Calculated properties

Within r²SCAN+rVV10, the (101̄4) surface of rhombohedral NaLuO₂ (No. 166) is found to have a surface energy of 1.04 J m-2. The (110) surface of L12 ScGa3 (Pm-3m) was studied in r2SCAN, where its surface energy equals 1.07 J m-2. The (001) surface of ScHf3Si4 (Pmm2) was studied in r2SCAN, where its surface energy equals 1.82 J m-2. The (001) surface of Y2Ni5B4 (C2/m) (no spin) was studied in r2SCAN, where its surface energy equals 1.71 J m-2. Within r2SCAN, the (310) surface of orthorhombic Hf₃Ni₅ (No. 63) (spin-unpolarized) is found to have a surface energy of 2.21 J m-2. The (0001) surface of 2H-NbSe₂ was studied in r²SCAN+rVV10, where its surface energy equals 0.19 J m-2. Within r2SCAN, the (103) surface of orthorhombic UAl₄ (No. 74) is found to have a surface energy of 1.41 J m-2. The (112) surface of tetragonal Rb₂AgIn₇ (No. 99) was studied in r2SCAN, where its surface energy equals 0.45 J m-2.